First-principles data

formula, symmetry, case, functional, remark, result
SrCa2Bi2, P-3m1, -, GGA-PBE, -, density 5.03 g/cm³; energy above competing phases -23 meV/atom; cohesive energy 2.99 eV/atom
CoSr₃O₅, P6₃, -, r2SCAN meta-GGA, -, volume 15.5 Å³/atom
Si₃B₁₈As₈S, P321, -, r2SCAN+rVV10, -, density 3.67 g/cm³; energy above competing phases 65 meV/atom; cohesive energy 5.33 eV/atom
RuMnLa₂O₆, R3̄, -, r2SCAN+U, -, formation energy -2.75 eV/atom
MoCu₃O₆, P1̄, -, r2SCAN meta-GGA, the magnetic order is undecided, magnetic moment 0.10 μB/atom
Au₄I₅Br, P1, -, r2SCAN+rVV10, -, formation energy -0.02 eV/atom
NaTl-type InLi, -, compare: mixture, BEEF-vdW against the same mixture, -, energy in BEEF-vdW above the mixture of its competing phases 17 meV per atom
BeV₂B₆, P6/mmm, -, GGA-PBE, -, formation energy -0.41 eV/atom
Cs₂GeI₄Br₂, I4/mmm, -, r2SCAN+rVV10, -, volume 38.9 Å³/atom
BiLi₇O₆, R3, -, r2SCAN meta-GGA, -, magnetic moment 0.00 μB/atom
Sc2ZrAs2Se2, P21/m, -, r2SCAN meta-GGA, -, formation energy -1.58 eV/atom
BeMnB, Cmcm, -, r2SCAN meta-GGA, -, largest atomic moment 0.23 μB; magnetisation 0.00 T; size of the spin polarisation at Fermi level 0.0 %; lead of parallel spins over the best other order -2.7 meV per magnetic atom